{"compound": "clean RuAl(110) surface", "system": "surface Ru atom (bonded to 6 Al and 4 Ru, and to Si of the adsorbate; 0.1 Å above the adsorbate-free surface's top heavy atom; one of 2 alike) beside intact adsorbed SiH2, coverage 1.00 per nm²", "method": "r2SCAN ΔSCF on r2SCAN+rVV10 geometries", "remark": "its lab check passed, but had no case like this; its calibration, in a metal, may not carry over; at best metastable, as a reacted form is lower", "core-level Ru 3d5/2 binding energy (from the Fermi level, calibrated to one measured line) [eV]": 278.80}
{"compound": "clean Ru(0001)", "system": "surface Ru atom (bonded to 9 Ru, and to O of the adsorbate; level with the adsorbate-free surface's top heavy atom; one of 5 alike) beside reacted RuO4 (split into O2Ru (on Ru) and 2 × O (on Ru)), coverage 0.99 per nm²", "method": "PBEsol ΔSCF on r2SCAN+rVV10 geometries", "remark": "its lab check passed, but had no case like this; other products may be lower", "core-level Ru 3d5/2 binding energy (from the Fermi level, calibrated to one measured line) [eV]": 280.00, "core-level Ru 3d5/2 binding-energy shift (relative to the substrate's own line) [eV]": 0.00}